First-principles data

| formula | symmetry | functional | remark | formation energy [eV per atom] |
|---|---|---|---|---|
| orthorhombic Pb3Si5 | No. 25 | PET-OMat-S (machine-learned potential) | - | 0.3 |
| orthorhombic ordered Pt2Ge0.75Si0.25 | No. 25 | WC | doubtful: it includes the strain energy of another functional's geometry | -0.2 |